First-principles data

Q: What does r2SCAN+rVV10 give for one Mo atom on free-standing monolayer 1H-WS2 with two S vacancies, one in each face and as close as they can be (at the transition state for passing through)?
A: The E_def of the sheet is 5.02 eV.

Q: What does r2SCAN+rVV10 give for N/h-BN (one atom on a pristine free-standing monolayer) (saddle-point configuration for penetration) (remark: bonds of the sheet break open; changing places with one of the sheet's atoms may be far easier; changing places with one of the sheet's atoms is probably far easier)?
A: The distortion energy of the sheet is 7.21 eV and the total magnetic moment μ_tot (spin contribution) is 1 μB.

Task: estimate the r2SCAN+rVV10 result for one Ni atom on free-standing pristine monolayer h-BN, at 4% biaxial tension (at the transition state for passing through).
Answer: E_def of the sheet 6.60 eV

Q: What does r2SCAN+rVV10 give for one cadmium atom on a free-standing, defect-free hexagonal BN monolayer (at the highest point of the minimum-energy path through the sheet)?
A: The E_def of the sheet is 12.28 eV.